{"compound": "langasite-type Pb₃Mn₃P₂TeO₁₄", "system": "silicon atom occupying a phosphorus lattice site, 1 in 4", "method": "r2SCAN+rVV10", "remark": "not the ground state", "cell spin magnetic moment [Bohr magnetons]": 29, "largest on-site spin moment [Bohr magnetons]": 4.251}
{"compound": "orthorhombic Nb₄TaIr₁₁", "space_group": "Amm2", "system": "close pair", "method": "HSE06 hybrid DFT", "DOS near E_F (about ±0.4 eV) [states/eV per atom]": 0.353}
{"compound": "MgAgInSeS2", "space_group": "Cm", "method": "DFT (PBEsol)", "electron band mass [m0]": 0.12}
{"compound": "monoclinic Sc₂Zr₂O₇", "space_group": "C2/m", "system": "(010)-oriented surface, 4.4 Å film", "method": "DFT-LDA", "valence band maximum below the vacuum level [eV]": 6.31}
{"compound": "triclinic MoReSn₂S₈", "space_group": "P1", "system": "germanium atom occupying a tin lattice site (site 1 of 2), 1 in 6", "method": "PET-MAD-S 1.6 (machine-learned potential)", "remark": "doubtful: it includes the strain energy of another functional's geometry", "substitutional energy [eV]": 0.42}
{"compound": "trigonal InMnGaF₆", "space_group": "P312", "system": "neutral fluorine self-interstitial, 27-atom cell, from the pure elements", "method": "OFR2", "remark": "doubtful: it includes the strain energy of another functional's geometry", "formation energy E_f [eV]": -2.02}
{"compound": "monoclinic Ga₆PAs₂Sb₃", "space_group": "Cm", "system": "neutral antimony self-interstitial, 36-atom cell, from the pure elements", "method": "DFT (PBEsol)", "remark": "doubtful", "formation energy E_f [eV]": 2.99}
{"compound": "tetragonal Ru₂CuAl₃", "space_group": "P4/nmm", "system": "(100)-oriented surface, 10.6 Å film", "method": "HSE06 hybrid DFT", "remark": "doubtful: it includes the strain energy of another functional's geometry", "γ_surf [J/m^2]": 1.99}
{"compound": "tetragonal Pd₉NiSn₂", "space_group": "P4/mmm", "system": "lead atom occupying a tin lattice site, 1 in 4", "method": "r2SCAN meta-GGA", "remark": "doubtful", "largest on-site spin moment [Bohr magnetons]": 1.104}
{"compound": "Ga-III", "space_group": "I4/mmm", "system": "(110) surface, 6.0 Å film", "method": "HSE06 hybrid DFT", "work function Φ [eV]": 4.52, "measured": "Ga (phase not stated): work function 4.2 eV (polycrystal or average over low-index faces)"}
{"compound": "Y3Pd8Cu", "space_group": "Cm", "system": "neutral C interstitial, 36-atom cell", "method": "MS-PBEl", "DOS near E_F (about ±0.4 eV) [states/eV per atom]": 0.472}
{"compound": "tetragonal BaSrFe₂O₆", "space_group": "P4/mmm", "system": "neutral vacancy on the barium sublattice, 40-atom cell, from the pure elements", "method": "AM05", "remark": "doubtful: it includes the strain energy of another functional's geometry", "formation energy E_f [eV]": 8.61}
{"compound": "hexagonal MgSc₄C₂S", "space_group": "P-6m2", "system": "(11-20)-oriented surface, 8.4 Å film", "method": "r2SCAN+D3(BJ)", "γ_surf [J/m^2]": 1.78}
{"compound": "cubic Ba₄ScNb₃O₁₂", "space_group": "Im-3m", "system": "neutral interstitial boron, 40-atom cell, from the pure elements", "method": "MACE-MPA-0 (machine-learned potential)", "formation energy E_f [eV]": 4.49}
{"compound": "orthorhombic In₂PSb", "space_group": "Ima2", "system": "neutral vacancy on the indium sublattice (next to 2 P and 2 Sb), 32-atom cell, from the pure elements", "method": "DFT (PBEsol)", "formation energy E_f [eV]": 2.31}
{"compound": "monoclinic Nb₂NiGe₂", "space_group": "C2/m", "method": "DFT (PBEsol)", "remark": "without LO-TO splitting", "maximum zone-center phonon frequency (no LO-TO splitting) [cm^-1]": 331}
{"compound": "monoclinic La₄GaSb", "space_group": "C2/c", "system": "(100)-oriented surface, 4.1 Å film", "method": "r2SCAN+SOC", "work function Φ [eV]": 2.79}
{"compound": "Mg6Pt5Ag", "system": "(001) film, about 14 Å thick ({101} on the underlying tetragonal axes), with Cd for the outermost Mg", "method": "r2SCAN meta-GGA", "DOS near E_F (about ±0.2 eV) [states/eV per atom]": 0.281}
{"compound": "In4PAs3", "space_group": "Pmn21", "system": "neutral As-on-P antisite, 32-atom cell", "method": "r2SCAN meta-GGA", "average outward displacement of the defect's nearest neighbors [Å]": 0.059, "largest host-atom relaxation distance [Å]": 0.069}
{"compound": "MnFe2Ni3", "space_group": "P4/mmm", "system": "(101) surface, 7.2 Å film", "method": "DFT (PBEsol)", "remark": "doubtful", "γ_surf [J/m^2]": 2.81}
{"compound": "B20 CoSi", "space_group": "P213", "system": "Ag substituting for Si, 3.12% Ag", "method": "r2SCAN meta-GGA", "length of lattice vector a [Å]": 4.405, "average bond length at the dopant site (13 nearest neighbors) [Å]": 2.602, "per-atom volume change ΔV/V_0 [%]": 1.489}
{"compound": "monoclinic Al₃In₅P₈", "space_group": "C2/m", "method": "r2SCAN meta-GGA", "theoretical density [g/cc]": 4.829, "mean nearest-neighbour distance [Å]": 2.566, "length of lattice vector a [Å]": 13.05, "b lattice parameter [Å]": 7.477, "unit cell dimension c [Å]": 6.371, "lattice angle β of the conventional cell [°]": 93.17}
{"compound": "monoclinic ZrO₂", "space_group": "C2/m", "system": "(010)-oriented surface, 7.4 Å film", "method": "DFT (PBEsol)", "γ_surf [J/m^2]": 1.42, "measured": "ZrO2 (amorphous): mean surface energy 0.7 J/m² (surface enthalpy, derived from calorimetric data)"}
{"compound": "tetragonal Hg₃STe₂", "space_group": "I-4m2", "system": "(100)-oriented surface, 4.5 Å film", "method": "LAK", "conduction band minimum below the vacuum level [eV]": 4.06}
{"compound": "tetragonal W₂IrRh", "space_group": "P4/mmm", "system": "(110)-oriented surface, 7.7 Å film", "method": "r2SCAN meta-GGA", "mean nearest-neighbour distance [Å]": 2.642, "film thickness (nucleus to nucleus) [Å]": 5.711, "minimum interatomic distance [Å]": 2.621}
{"compound": "monoclinic Hf₅TiN₅", "space_group": "C2/m", "system": "(100)-oriented surface, 9.4 Å film", "method": "r2SCAN meta-GGA", "work function Φ [eV]": 3.36}
{"compound": "trigonal Hf₂Ti₂S₅Se₃", "space_group": "P3m1", "method": "LC-ωPBE", "calculated largest eigenvalue gap in the neighborhood of the Fermi level [eV]": 4.817, "calculated gap between the highest occupied and lowest unoccupied levels [eV]": 4.817}
{"compound": "orthorhombic Ba₄Ag₃Cu", "space_group": "Pmm2", "system": "neutral interstitial carbon, 32-atom cell, from the pure elements", "method": "DFT (PBEsol)", "formation energy E_f [eV]": 1.80}
{"compound": "tetragonal TiTa₂Mo₅", "space_group": "I4/mmm", "system": "neutral vacancy on the tantalum sublattice, 32-atom cell", "method": "r2SCAN meta-GGA", "average outward displacement of the defect's nearest neighbors [Å]": -0.081, "largest host-atom relaxation distance [Å]": 0.082}
{"compound": "monoclinic Ti₃VO₈", "space_group": "P2/m", "system": "sulfur atom occupying an oxygen lattice site (site 4 of 4), 1 in 32", "method": "r2SCAN meta-GGA", "substitutional energy [eV]": 4.20}
{"compound": "tetragonal CdZn₂SeTe₂", "space_group": "I-4m2", "system": "neutral vacancy on the zinc sublattice, 30-atom cell, from the pure elements", "method": "DFT (PBEsol)", "formation energy E_f [eV]": 2.41}
{"compound": "tetragonal In₄AlP₄As", "space_group": "I-4m2", "method": "HSE03", "calculated minimum vertical band gap [eV]": 1.409, "hole eff. mass (directional harmonic avg.) [m0]": 0.207}